the transition state of the gas-phase protolysis MoO2I2 + (CH3)2NNH2 → MoO2(CH3N(CH3)NH)I + HI, singlet path by ωB97X-D3(BJ) → imaginary frequency ν‡ (absolute value) 35 cm^-1, Σq_Hirshfeld (atoms of reactant 1) -0.46 e